Simulation summary

## Sr2FeReO6 in I4/m, (100) surface, 8.3 Å film
DFT-r2SCAN results
remark: doubtful
calculated bandgap: 0.20 eV

## monoclinic Pt$_{2}$Ni$_{3}$B$_{2}$ in C2/m
DFT-r2SCAN results
calculated bandgap: 0.00 eV

## MgCdSSe in Pmc21, (010) surface, 21.5 Å film
HISS results
calculated bandgap: 3.09 eV

## BaPt4Al4, (101) film, about 8 Å thick (on the ordered crystal's own axes), with In for the outermost Al
HISS+SOC results
calculated bandgap: 0.00 eV

## orthorhombic NiTi in Pnma
DFT-HSE06 results
calculated bandgap: 0.00 eV
experimental value: NiTi (austenite, Pm-3m): band gap 0 eV (metallic, no gap)

## tetragonal Fe$_{2}$PtPd in P4/mmm
HISS results
calculated bandgap: 0.00 eV

## monoclinic Y$_{3}$Ag$_{2}$Si$_{4}$ in C2/m, (010) face, thickness t = 4.2 Å
DFT-r2SCAN results
calculated bandgap: 0.00 eV

## Bi2AsS in R-3m, (11-20) surface, 4.0 Å film
DFT-HSE06 results
calculated bandgap: 0.00 eV

## monoclinic Sr$_{2}$VN$_{3}$ in C2/c
DFT-HSE06 results
calculated bandgap: 2.56 eV

## triclinic SrAs$_{2}$SeS$_{3}$ in P1
DD-r²SCANH results
calculated bandgap: 2.34 eV

## orthorhombic KLiCu$_{2}$Br$_{4}$ in I222, (001) face, thickness t = 4.2 Å
GW (G0W0@r²SCAN) results
calculated bandgap: 5.91 eV

## triclinic Cu$_{3}$AgZn$_{2}$Sn$_{2}$S$_{8}$ in P1
DFT-HSE06 results
calculated bandgap: 0.83 eV

## LuIrSn in P-62m, (10-10) surface, 12.9 Å film
optB88-vdW results
calculated bandgap: 0.00 eV

## KGeF2Cl in P21/m, (010) surface, 11.7 Å film
HISS results
calculated bandgap: 5.22 eV

## AgZnGa, (11-20)-oriented slab, ~9 Å thick, outermost Ag replaced by Au
DFT (LDA) results
calculated bandgap: 0.00 eV

## monoclinic ordered MoP$_{1.5}$As$_{0.5}$ in Cm, (010) face, thickness t = 6.3 Å
DFT-HSE06 results
calculated bandgap: 0.00 eV